First-principles data

When InAl3Sb2As2 in R3m is calculated with r²SCAN, the density is 4.450 g/cm³, the mean distance to the nearest neighbour is 2.539 Å, the lattice constant a is 4.268 Å, the lattice constant c is 41.80 Å and the mean distance from the Al site to its 4 nearest neighbours is 2.593 Å.